First-principles data

rev-vdW-DF2 gives SbBN2 (P-6m2) a ρ of 4.827 g cm⁻³, a mean NN distance of 1.966 Å, a cell length a of 3.406 Å, a lattice parameter c of 5.500 Å and an average Sb-site bond length (3 nearest neighbors) of 1.966 Å.
GGA-PBE predicts that ordered PtIn1.5Ga0.5 (P-4m2) (-2% strain applied along the [100] axis) has a cell volume per atom of 21 Å³ per atom.
GGA-PBE predicts that ordered Sn0.25Ge0.75 (P6_3mc) (-3% strain applied along the [0001] axis) has an electronic density of states near the Fermi level (within about 0.2 eV) of 0.064 states/eV per atom, an energy difference ΔE with respect to the unstrained lattice of 8.648 meV per atom and a uniaxial stress σ (positive in tension) of -3.405 GPa.
GGA-PBEsol gives RuRhCo2 (P3m1) ((0001) plane strained biaxially by -0.75%) a cell volume per atom of 12 Å³ per atom.